Computed values

formula  symmetry  functional  result
La4FeSb2S10  Pbcm, #57  PBEsol  magnetic moment 0.24 Bohr magnetons per atom
α-TiPd  -  HSEsol  spin magnetic moment of Ti 0.86 μB